Relaxed structures from a DFT study of interstitial O near the interface of SiO2 on Si(001) (model 3)

They can include metastable forms and reference structures, such as a clean host or a free molecule. Learned potentials proposed many of the starting structures, and made any amorphous part.

A periodic cell (H12O139Si266, charge -1, net moment 1 μB), relaxed in HSE06:
417
Lattice="10.8886 10.8886 0 -10.8886 10.8886 0 0.5359 0.1607 30.0152" pbc="T T T"
O -8.084 8.203 0.184
O 2.813 8.197 0.195
O -2.583 2.733 0.304
O -2.571 13.597 0.279
Si 1.669 7.1 0.633
Si 3.935 9.327 0.639
Si 1.636 18.015 0.631
Si 1.296 1.294 0.726
Si -6.954 9.313 0.651
Si 1.285 12.15 0.724
Si -6.458 14.953 0.671
Si 4.389 15.093 0.691
Si -3.425 7.384 0.81
Si -1.731 9.108 0.759
Si 9.138 9.137 0.769
Si -3.631 12.444 0.788
Si 7.218 12.498 0.83
Si -1.452 14.675 0.835
Si -3.427 18.279 0.785
Si -1.456 3.788 0.872
Si 2.844 5.404 1.858
Si 2.815 16.366 1.907
Si -2.564 5.527 2.014
Si -5.306 8.217 1.972
Si 0.097 8.21 1.994
Si 5.582 8.215 1.953
Si -8.059 10.924 1.991
Si 2.826 10.916 1.997
Si -2.564 16.415 1.984
Si 0.076 19.123 1.998
Si -2.57 10.846 2.114
Si 8.285 10.871 2.124
Si -5.201 13.625 2.1
Si 5.647 13.704 2.095
Si 0.048 2.614 2.194
Si 0.064 13.522 2.169
Si 1.5 4.084 3.325
Si -6.664 6.797 3.308
Si 4.232 6.764 3.269
Si 4.217 12.286 3.343
Si 1.493 14.989 3.334
Si -3.919 4.186 3.434
Si -1.166 6.798 3.401
Si -9.434 9.579 3.368
Si -4.037 9.576 3.423
Si 1.457 9.569 3.369
Si 6.838 9.571 3.42
Si -6.659 12.259 3.358
Si -3.901 15.054 3.411
Si -1.174 17.683 3.39
Si -1.239 12.172 3.518
Si 9.628 12.165 3.539
Si 2.858 8.15 4.646
Si 0.174 5.429 4.744
Si -8.038 8.176 4.669
Si -2.605 8.174 4.705
Si -8.03 13.626 4.707
Si 2.851 13.635 4.708
Si 0.165 16.327 4.748
Si -5.327 16.36 4.731
Si -2.611 19.059 4.698
Si -2.602 2.748 4.774
Si -5.334 5.49 4.755
Si -5.349 10.926 4.787
Si 0.146 10.856 4.826
Si 5.528 10.937 4.771
Si -2.587 13.631 4.765
Si 0.142 21.745 4.833
Si -1.203 4.079 6.103
Si -3.955 6.836 6.099
Si 1.527 6.811 6.07
Si -6.708 9.525 6.086
Si -1.255 9.503 6.116
Si 4.177 9.52 6.064
Si -9.384 12.268 6.102
Si -3.964 12.285 6.115
Si 1.503 12.269 6.1
Si 6.913 12.282 6.115
Si -6.674 14.984 6.08
Si -1.202 14.967 6.105
Si 4.207 14.989 6.086
Si -3.957 17.713 6.087
Si 1.521 17.705 6.075
Si -1.258 20.384 6.115
Si -2.587 5.445 7.43
Si 0.133 8.143 7.433
Si 5.56 8.187 7.437
Si 2.84 10.884 7.441
Si -2.588 16.33 7.43
Si 0.129 19.032 7.439
Si 0.139 2.717 7.47
Si 2.866 5.455 7.452
Si -5.327 8.189 7.453
Si -8.048 10.89 7.452
Si -2.6 10.9 7.458
Si 8.284 10.898 7.452
Si -5.321 13.637 7.456
Si 0.14 13.606 7.473
Si 5.561 13.637 7.456
Si 2.861 16.348 7.457
Si 1.508 4.08 8.804
Si -1.219 6.785 8.788
Si 4.222 6.819 8.818
Si 1.472 9.522 8.791
Si 6.911 9.547 8.806
Si -3.974 9.552 8.813
Si -1.235 12.248 8.829
Si 9.651 12.245 8.824
Si -6.683 12.263 8.784
Si 4.2 12.259 8.78
Si -3.941 14.981 8.807
Si 1.507 14.969 8.809
Si 6.945 14.981 8.801
Si -1.22 17.67 8.792
Si 4.222 17.705 8.825
Si 1.472 20.409 8.795
Si 0.135 5.423 10.148
Si -2.598 8.149 10.115
Si 5.545 10.929 10.15
Si -2.602 19.036 10.114
Si 2.836 8.181 10.164
Si -5.341 10.93 10.156
Si 0.13 10.87 10.169
Si -8.016 13.611 10.164
Si -2.601 13.615 10.188
Si 2.872 13.61 10.165
Si 8.284 13.616 10.181
Si -5.291 16.34 10.165
Si 0.137 16.311 10.156
Si 5.597 16.334 10.166
Si 2.838 19.068 10.169
Si 0.125 21.758 10.168
Si -1.218 4.082 11.525
Si -3.925 6.802 11.515
Si 1.497 6.768 11.502
Si -1.259 9.489 11.483
Si 9.624 9.488 11.482
Si -6.701 9.58 11.508
Si 4.184 9.583 11.504
Si -9.373 12.231 11.498
Si 1.517 12.233 11.504
Si -4.008 12.28 11.542
Si 6.876 12.285 11.535
Si -6.64 14.97 11.521
Si -1.214 14.97 11.534
Si 4.248 14.966 11.526
Si -3.927 17.696 11.52
Si 1.504 17.656 11.512
Si 0.161 2.695 12.831
Si 0.073 8.081 12.821
Si -5.315 8.204 12.791
Si 5.568 8.212 12.792
Si -2.667 10.832 12.801
Si 8.213 10.838 12.792
Si 0.168 13.585 12.844
Si 0.074 18.973 12.821
Si -2.572 5.441 12.902
Si 2.901 5.439 12.866
Si -8.044 10.912 12.928
Si 2.849 10.915 12.932
Si -2.571 16.33 12.903
Si 2.912 16.327 12.88
Si -5.328 13.653 12.974
Si 5.559 13.652 12.981
Si 9.602 12.193 14.048
Si 1.439 9.427 14.114
Si -1.283 12.193 14.059
Si 1.436 20.32 14.119
Si 1.553 4.036 14.188
Si 4.265 6.878 14.172
Si -4.001 9.497 14.221
Si 6.874 9.521 14.22
Si 1.563 14.927 14.205
Si 4.28 17.768 14.189
Si -1.23 6.776 14.304
Si -3.921 15.034 14.324
Si 6.966 15.039 14.326
Si -1.226 17.667 14.302
Si -6.693 12.28 14.353
Si 4.197 12.28 14.368
Si 0 10.736 15.373
Si 10.88 10.744 15.374
Si 0.213 5.371 15.549
Si 2.821 8.163 15.508
Si -2.511 13.549 15.517
Si 8.376 13.55 15.505
Si 2.819 19.052 15.51
Si 5.745 5.746 15.61
Si -5.123 5.752 15.639
Si -2.641 8.163 15.623
Si 8.244 8.182 15.59
Si -5.31 10.868 15.63
Si 0.217 16.264 15.559
Si 3.029 2.957 15.715
Si 5.575 10.879 15.665
Si 3.041 13.847 15.739
O 1.047 0.86 16.119
O 1.071 11.73 16.113
Si -0.782 3.638 16.745
Si -0.763 14.513 16.746
Si 4.201 4.609 16.825
Si 1.783 6.543 16.85
Si 4.215 15.506 16.845
Si -6.87 9.613 16.876
Si 4.018 9.595 16.898
Si -1.492 9.727 16.869
Si 9.381 9.737 16.86
Si -3.634 11.996 16.87
Si 7.259 12.028 16.897
Si 1.786 17.435 16.864
Si 0.819 2.012 17.235
O 2.332 2.607 17.209
Si 6.894 7.116 17.183
Si 0.828 12.878 17.228
O 2.341 13.478 17.229
Si -3.974 7.106 17.256
O 3.004 5.592 17.384
O -2.543 10.881 17.386
O 8.343 10.898 17.393
O 3.007 16.481 17.395
H 3.104 10.533 17.604
H -7.776 10.558 17.583
H -1.189 4.045 18.1
O -5.912 14.842 18.091
H -1.12 14.899 18.122
O 5.016 14.884 18.115
O 1.055 7.179 18.155
O -0.901 8.966 18.193
O -4.21 12.803 18.158
O 6.743 12.879 18.187
O 1.058 18.079 18.165
O -0.917 19.847 18.169
Si -5.502 8.517 18.381
Si 5.406 8.514 18.403
O 0.326 1.283 18.581
O 0.308 12.132 18.562
O -3.338 15.245 18.682
Si -4.604 14.231 18.801
O -1.35 17.285 18.847
O -3.334 4.434 18.88
Si -0.271 7.66 18.925
Si 6.305 14.279 18.865
Si -0.303 18.532 18.899
O -1.334 6.428 18.953
Si -2.918 16.81 18.953
Si -2.901 5.991 19.139
O -4.869 9.783 19.23
O 6.004 9.817 19.223
O -6.117 7.504 19.523
O 4.866 7.49 19.569
Si 0.044 1.24 20.169
Si 0.041 12.128 20.151
O -5.027 13.973 20.322
O 0.19 8.12 20.401
O 5.837 14.004 20.365
O 0.097 18.984 20.394
O -1.546 12.063 20.522
O 9.346 12.085 20.517
O -3.28 17.023 20.508
O -3.155 6.247 20.734
Si -5.212 10.376 20.705
Si 5.67 10.414 20.703
O -10.205 10.735 20.708
O 0.708 10.764 20.733
O -6.205 11.644 20.704
O 4.66 11.673 20.713
O 0.68 13.485 20.709
O 0.694 2.577 20.77
O -7.606 13.827 20.953
O 3.264 13.841 21.017
Si -6.308 7.647 21.133
Si 4.68 7.661 21.182
Si -6.153 13.193 21.181
Si 4.723 13.211 21.22
O 7.043 10.946 21.328
Si 0.004 20.292 21.347
Si 0.058 9.417 21.359
O -3.835 10.879 21.358
O 1.669 4.944 21.48
O 3.161 7.22 21.513
O -5.941 9.18 21.528
O 4.955 9.22 21.532
O 1.612 15.84 21.455
O 3.06 18.133 21.488
Si 1.85 3.322 21.607
O -1.53 9.67 21.573
O 9.32 9.7 21.581
Si -2.274 11.104 21.619
Si 8.599 11.148 21.628
Si 1.802 14.222 21.598
O -5.342 6.664 21.962
O 5.701 6.766 22.049
Si -3.77 16.87 22.04
Si -3.867 6.057 22.188
Si 2.424 6.068 22.371
Si 2.354 16.963 22.355
O -3.987 15.341 22.533
O -3.919 4.51 22.671
O -5.695 13.339 22.724
O 5.223 13.362 22.747
O 0.739 20.015 22.741
O 0.776 9.146 22.765
O -2.648 17.483 22.996
O 1.686 2.781 23.113
O -2.09 11.747 23.079
O 8.773 11.828 23.061
O 1.562 13.681 23.094
O 3.511 16.158 23.146
O 3.565 5.266 23.18
O -3.158 6.912 23.368
O 1.432 6.724 23.453
O 1.37 17.6 23.451
Si -4.703 14.318 23.556
Si 6.21 14.308 23.622
H 1.979 14.111 23.845
H 2.094 3.242 23.85
Si 0.682 8.061 23.955
Si 0.683 18.971 23.97
O -0.843 7.676 24.231
O -3.666 13.39 24.366
O -0.803 18.652 24.417
Si 8.136 12.02 24.539
Si -2.775 12.056 24.5
O 7.206 13.36 24.45
Si -2.273 18.003 24.491
Si 4.013 5.127 24.718
Si -2.284 7.185 24.703
O 5.321 15.149 24.686
O -5.518 15.152 24.675
Si 3.943 15.976 24.68
O 7.519 8.184 24.876
O -3.688 10.781 24.944
O 7.361 10.707 25.002
O 1.479 19.603 25.207
O 1.314 8.671 25.286
O 2.721 15.109 25.311
O 2.802 4.259 25.38
O 4.22 6.561 25.395
O 4.12 17.41 25.386
O -2.154 5.804 25.548
O -1.579 12.332 25.545
O 9.404 12.385 25.482
O -2.159 16.681 25.465
O -2.904 8.354 25.651
O -5.425 8.805 25.736
Si -3.983 9.531 25.935
H 2.874 10.562 25.91
H -7.985 10.649 25.967
O 5.527 8.847 26.091
Si 7.112 9.415 26.053
O 0.793 2.737 26.181
O 0.724 13.619 26.17
Si -8.704 9.463 26.444
Si -6.322 7.65 26.454
Si 2.148 9.413 26.459
Si -0.695 2.251 26.643
Si 4.588 7.655 26.556
Si 1.988 14.512 26.619
Si 2.068 3.596 26.654
Si -0.757 13.15 26.663
O 8.358 8.704 26.892
O -1.508 3.612 27.025
Si -1.91 5.181 27.022
O -1.559 14.521 27
Si -1.939 16.116 26.955
O 3.181 8.31 27.06
O -7.627 8.388 27.058
O -3.948 10.153 27.442
O 6.89 10.455 27.41
O -7.756 13.513 27.379
O 3.053 13.593 27.392
O -5.554 14.994 27.472
O 5.245 15.113 27.487
O -5.459 6.88 27.599
O 1.096 9.965 27.574
O 1.588 15.747 27.564
O 1.1 20.822 27.552
O 1.645 4.787 27.651
O -0.7 6.029 27.723
O 5.273 6.762 27.738
O -0.74 16.939 27.702
O -5.52 12.294 27.766
O -3.301 16.293 27.797
O -0.495 1.197 27.865
O -3.282 5.36 27.854
O -0.536 12.088 27.883
O 5.257 12.441 27.905
Si -6.301 13.678 28.05
Si 4.481 13.813 28.1
Si -4.857 16.3 28.164
Si 6.032 16.37 28.155
Si -4.722 11.091 28.51
Si 6.098 11.201 28.526
Si 0.578 5.533 28.594
Si 0.128 10.771 28.58
Si 11.045 10.77 28.562
Si 0.538 16.452 28.56
O -0.978 9.743 29.196
O 9.947 9.782 29.231
O 1.366 6.731 29.337
O -5.766 10.166 29.335
O 5.07 10.217 29.336
O 1.349 17.621 29.334
H -3.167 7.293 29.395
H -3.166 18.187 29.371
O -3.671 11.804 29.504
O 7.114 11.88 29.594
O -6.452 13.959 29.641
O 0.005 15.354 29.614
O 0.01 4.471 29.661
H 2.367 13.207 29.727
O 4.271 14.176 29.666
H 2.378 2.435 29.804
O -9.871 11.245 29.849
O -5.019 16.142 29.779
O 5.804 16.289 29.767
O 0.919 11.22 29.916

A periodic cell (H12O139Si266, charge -2), relaxed in HSE06:
417
Lattice="10.8886 10.8886 0 -10.8886 10.8886 0 0.5359 0.1607 30.0152" pbc="T T T"
O -8.072 8.181 0.192
O 2.821 8.196 0.194
O -2.575 2.714 0.283
O -2.577 13.589 0.292
Si 1.676 7.101 0.629
Si 3.951 9.33 0.612
Si 4.414 15.006 0.638
Si 1.651 17.982 0.621
Si -6.95 9.298 0.651
Si -9.595 12.17 0.713
Si 1.294 12.179 0.725
Si -6.461 14.954 0.676
Si -3.417 7.383 0.803
Si -1.726 9.117 0.758
Si -3.636 12.438 0.802
Si 7.236 12.449 0.771
Si -1.464 14.674 0.839
Si -3.429 18.272 0.774
Si -1.738 20 0.752
Si -1.454 3.774 0.85
Si 2.841 5.403 1.862
Si 5.585 8.214 1.943
Si 2.833 16.306 1.863
Si -2.56 5.517 1.999
Si -5.301 8.203 1.971
Si 0.102 8.21 1.989
Si -8.062 10.912 1.984
Si 2.832 10.915 1.978
Si -2.575 16.412 1.985
Si 0.087 19.096 1.986
Si -2.573 10.841 2.125
Si 8.3 10.85 2.104
Si -5.207 13.623 2.107
Si 5.676 13.659 2.068
Si 0.051 2.608 2.183
Si 0.051 13.52 2.177
Si 1.496 4.081 3.323
Si -6.663 6.76 3.28
Si 4.234 6.765 3.265
Si 4.225 12.275 3.332
Si 1.497 14.978 3.327
Si -3.913 4.164 3.413
Si -1.164 6.792 3.39
Si -9.434 9.562 3.359
Si -4.039 9.564 3.426
Si 1.464 9.572 3.36
Si 6.844 9.566 3.41
Si -6.666 12.25 3.356
Si -3.905 15.051 3.416
Si -1.175 17.674 3.386
Si -1.243 12.166 3.527
Si 9.631 12.154 3.524
Si -8.033 8.152 4.649
Si 2.859 8.15 4.641
Si 0.172 5.427 4.742
Si -5.329 5.469 4.739
Si -2.603 8.164 4.703
Si -8.034 13.621 4.704
Si 2.858 13.625 4.7
Si 0.168 16.32 4.742
Si -5.33 16.36 4.732
Si -2.609 19.055 4.694
Si -2.596 2.737 4.764
Si 0.151 10.85 4.825
Si -5.353 10.918 4.786
Si 5.534 10.93 4.764
Si -2.59 13.628 4.77
Si 0.144 21.735 4.823
Si -1.204 4.073 6.099
Si -3.956 6.822 6.09
Si 1.527 6.81 6.066
Si -6.711 9.509 6.075
Si -1.253 9.497 6.114
Si 4.18 9.517 6.062
Si -9.387 12.26 6.097
Si -3.969 12.28 6.115
Si 1.507 12.265 6.098
Si 6.915 12.278 6.11
Si -6.678 14.982 6.078
Si -1.2 14.963 6.104
Si 4.209 14.98 6.081
Si -3.956 17.711 6.086
Si 1.522 17.699 6.07
Si -1.258 20.381 6.112
Si -2.587 5.438 7.429
Si 0.134 8.141 7.434
Si -5.327 8.18 7.447
Si 5.56 8.185 7.439
Si -8.049 10.881 7.445
Si 2.843 10.881 7.441
Si -2.587 16.328 7.429
Si 0.13 19.029 7.436
Si 0.138 2.713 7.469
Si 2.864 5.454 7.451
Si -2.601 10.896 7.456
Si 8.284 10.895 7.451
Si -5.324 13.636 7.456
Si 0.142 13.603 7.472
Si 5.563 13.632 7.455
Si 2.863 16.343 7.453
Si 1.505 4.079 8.804
Si -1.22 6.782 8.787
Si 4.22 6.818 8.82
Si -3.977 9.548 8.809
Si 1.473 9.52 8.793
Si 6.911 9.547 8.807
Si -1.236 12.247 8.829
Si 9.649 12.245 8.825
Si -6.687 12.259 8.78
Si 4.201 12.257 8.781
Si -3.943 14.981 8.807
Si 1.506 14.968 8.809
Si 6.944 14.978 8.804
Si -1.221 17.67 8.792
Si 4.22 17.702 8.824
Si 1.47 20.407 8.796
Si -2.6 8.148 10.114
Si -2.602 19.037 10.116
Si 0.135 5.423 10.152
Si 2.835 8.181 10.17
Si -5.343 10.93 10.154
Si 0.128 10.87 10.171
Si 5.545 10.928 10.154
Si -8.018 13.611 10.163
Si -2.602 13.617 10.189
Si 2.872 13.609 10.165
Si 8.284 13.616 10.186
Si -5.292 16.341 10.168
Si 0.136 16.312 10.157
Si 5.596 16.334 10.169
Si 2.836 19.068 10.171
Si 0.124 21.758 10.17
Si -1.219 4.085 11.531
Si -3.929 6.807 11.518
Si 1.496 6.769 11.511
Si -1.264 9.491 11.484
Si 9.621 9.491 11.486
Si -6.704 9.584 11.51
Si 4.183 9.583 11.511
Si -9.375 12.235 11.501
Si 1.515 12.235 11.507
Si -4.013 12.284 11.544
Si 6.874 12.285 11.542
Si -6.643 14.971 11.524
Si -1.218 14.974 11.537
Si 4.245 14.967 11.529
Si -3.929 17.699 11.524
Si 1.499 17.66 11.516
Si 0.162 2.7 12.837
Si 0.068 8.087 12.827
Si -5.317 8.212 12.796
Si 5.568 8.216 12.803
Si -2.672 10.836 12.801
Si 8.21 10.837 12.8
Si 0.166 13.59 12.845
Si 0.07 18.978 12.828
Si -2.575 5.446 12.906
Si 2.905 5.443 12.876
Si -8.045 10.919 12.933
Si 2.846 10.918 12.938
Si -2.573 16.337 12.911
Si 2.908 16.33 12.883
Si -5.331 13.66 12.982
Si 5.555 13.654 12.986
Si 1.435 9.431 14.122
Si -1.286 12.197 14.056
Si 9.599 12.198 14.051
Si 1.431 20.329 14.124
Si 1.554 4.042 14.198
Si 4.272 6.88 14.188
Si -4.008 9.51 14.23
Si 6.873 9.522 14.237
Si 1.557 14.934 14.211
Si 4.276 17.775 14.189
Si -1.239 6.786 14.313
Si -3.927 15.047 14.334
Si 6.961 15.045 14.329
Si -1.234 17.677 14.314
Si -6.698 12.29 14.364
Si 4.193 12.283 14.377
Si -0.007 10.744 15.377
Si 10.876 10.754 15.381
Si 2.82 8.168 15.514
Si -2.511 13.557 15.511
Si 8.371 13.555 15.506
Si 2.816 19.06 15.51
Si 0.21 5.38 15.552
Si -5.129 5.761 15.641
Si 5.756 5.763 15.642
Si -2.654 8.174 15.634
Si 8.237 8.184 15.617
Si -5.314 10.883 15.646
Si 0.211 16.273 15.566
Si 3.028 2.968 15.736
Si 5.569 10.883 15.677
Si 3.032 13.851 15.745
O 1.038 0.877 16.123
O 1.057 11.747 16.113
Si -0.791 3.651 16.747
Si 4.207 4.621 16.847
Si -0.775 14.526 16.752
Si 4.209 15.513 16.845
Si 1.779 6.549 16.857
Si -6.881 9.624 16.881
Si 4.012 9.597 16.91
Si -1.5 9.74 16.877
Si 9.38 9.747 16.872
Si -3.633 12.021 16.882
Si 7.255 12.038 16.906
Si 1.781 17.448 16.87
Si 0.806 2.023 17.246
O 2.321 2.617 17.223
Si 6.906 7.125 17.239
Si 0.816 12.89 17.236
O 2.33 13.487 17.233
Si -3.998 7.123 17.265
O 2.999 5.599 17.393
O -2.549 10.897 17.393
O 8.341 10.909 17.398
O 3.002 16.49 17.394
H 3.088 10.541 17.595
H -7.798 10.572 17.57
H -1.213 4.065 18.095
O -5.899 14.868 18.113
H -1.159 14.913 18.119
O 5.015 14.897 18.111
O 1.041 7.186 18.155
O -0.907 8.979 18.198
O -4.182 12.853 18.163
O 6.748 12.902 18.189
O 1.063 18.101 18.168
O -0.908 19.864 18.176
Si -5.534 8.528 18.404
Si 5.4 8.529 18.427
O 0.294 1.295 18.583
O 0.291 12.139 18.563
Si -4.59 14.267 18.838
O -3.335 15.295 18.764
O -3.347 4.458 18.901
Si -0.279 7.672 18.933
Si 6.298 14.295 18.875
O -1.332 17.308 18.871
Si -0.29 18.557 18.922
O -1.349 6.445 18.96
Si -2.92 6.018 19.145
Si -2.901 16.854 19.064
O -4.901 9.796 19.246
O 5.976 9.852 19.222
O -6.162 7.522 19.543
O 4.878 7.502 19.59
Si 0.036 1.27 20.182
Si 0.032 12.137 20.158
O -5.024 13.973 20.343
O 0.187 8.133 20.405
O 5.816 14.016 20.366
O 0.129 19.025 20.402
O -1.554 12.065 20.529
O 9.345 12.132 20.554
O -3.199 17.09 20.617
O 0.707 2.617 20.739
O -3.194 6.314 20.726
Si -5.23 10.386 20.73
Si 5.659 10.435 20.717
O -10.199 10.773 20.716
O 0.705 10.775 20.732
O -6.209 11.662 20.739
O 4.637 11.69 20.733
O 0.675 13.496 20.703
O -7.598 13.846 20.987
O 3.249 13.87 21.036
Si -6.359 7.664 21.158
Si 4.707 7.668 21.216
Si -6.145 13.212 21.219
Si 4.705 13.228 21.235
O 7.037 10.991 21.299
Si 0.061 9.428 21.367
O -3.838 10.865 21.365
O 1.572 15.866 21.436
Si 0.01 20.329 21.364
O 1.675 4.974 21.467
O 3.175 7.24 21.529
O -5.969 9.194 21.546
O 4.954 9.238 21.538
O 9.32 9.73 21.549
O 3.009 18.164 21.513
Si 1.846 3.352 21.607
O -1.526 9.678 21.584
Si -2.28 11.108 21.632
Si 8.587 11.165 21.642
Si 1.78 14.254 21.601
O -5.384 6.681 21.979
O 5.707 6.761 22.065
Si -3.896 6.098 22.184
Si -3.703 16.955 22.182
Si 2.435 6.083 22.374
Si 2.258 17.004 22.369
O -3.929 4.545 22.631
O -3.966 15.376 22.554
O 0.786 9.158 22.767
O -5.669 13.361 22.752
O 5.221 13.391 22.755
O 0.741 20.068 22.758
O 1.638 2.816 23.108
O -2.102 11.754 23.087
O 8.734 11.818 23.088
O 1.529 13.715 23.096
O 3.557 5.259 23.183
O 3.414 16.194 23.163
O -2.664 17.538 23.193
O -3.179 6.939 23.371
O 1.232 17.626 23.426
O 1.432 6.733 23.453
Si -4.672 14.359 23.573
Si 6.21 14.357 23.606
H 2.066 3.249 23.852
H 1.935 14.148 23.851
Si 0.685 8.069 23.955
Si 0.572 19.013 23.984
O -0.848 7.688 24.204
O 7.194 8.513 24.335
O -3.658 13.406 24.392
O 7.236 13.457 24.438
O -0.915 18.847 24.422
Si -2.771 12.076 24.516
Si 8.111 12.075 24.562
O 5.31 15.22 24.643
Si 4.004 5.116 24.722
Si -2.282 7.198 24.695
O -5.517 15.162 24.695
Si 3.909 16.006 24.673
Si -2.47 18.359 24.754
O -3.679 10.793 24.966
O 7.271 10.873 25.139
O 1.476 19.56 25.207
O 1.301 8.673 25.295
O 2.736 15.107 25.343
O 2.797 4.223 25.365
O 4.153 6.537 25.429
O 4.086 17.441 25.373
O -2.138 5.814 25.535
O -1.56 12.342 25.545
O 9.419 12.434 25.46
O -2.273 16.794 25.504
O -2.889 8.361 25.657
O -5.41 8.801 25.755
Si 7.067 9.328 25.857
Si -3.971 9.535 25.946
H 2.895 10.532 25.926
H -8.005 10.636 25.926
O 5.448 8.837 26.074
O 0.807 2.722 26.209
O 0.76 13.589 26.196
O 8.264 8.279 26.323
Si -8.717 9.451 26.42
Si -6.331 7.653 26.456
Si 2.143 9.401 26.474
Si -0.692 2.256 26.645
Si 4.555 7.638 26.57
Si 2.035 14.464 26.647
Si 2.083 3.587 26.659
Si -0.754 13.188 26.657
O -1.536 14.572 26.947
Si -1.952 16.186 26.929
O -1.49 3.627 27.036
Si -1.894 5.193 27.011
O 3.138 8.279 27.101
O -7.622 8.408 27.067
O 6.996 10.176 27.449
O -7.734 13.517 27.39
O 3.131 13.522 27.361
O 5.32 15.037 27.446
O -3.933 10.146 27.458
O -5.515 14.983 27.495
O 1.103 20.832 27.54
O 1.664 4.787 27.649
O -5.483 6.832 27.581
O 1.077 9.989 27.562
O 1.639 15.666 27.637
O -0.683 6.04 27.713
O 5.277 6.745 27.736
O -0.692 16.938 27.68
O -3.265 5.383 27.842
O -5.51 12.285 27.781
O 5.38 12.337 27.773
O -0.516 1.189 27.863
O -0.561 12.123 27.892
O -3.258 16.268 27.898
Si 4.589 13.698 28.028
Si -6.279 13.679 28.059
Si 6.041 16.329 28.12
Si -4.829 16.303 28.18
Si 6.195 11.075 28.438
Si 11.037 10.762 28.547
Si -4.717 11.081 28.52
Si 0.59 5.532 28.584
Si 0.123 10.809 28.569
Si 0.552 16.427 28.553
O -0.971 9.777 29.208
O 9.954 9.756 29.217
O 1.369 6.726 29.342
O -5.762 10.15 29.338
O 5.093 10.216 29.318
O 1.368 17.601 29.325
H -3.172 7.293 29.39
H -3.168 18.188 29.359
O -3.675 11.787 29.528
O 7.173 11.824 29.522
O 0.014 4.467 29.647
O 4.407 14.028 29.613
O -0.007 15.36 29.631
O -6.446 13.951 29.653
O 5.799 16.239 29.732
H 2.386 2.417 29.792
O -9.89 11.241 29.845
H 2.392 13.28 29.774
O -5.037 16.157 29.8
O 0.943 11.263 29.888
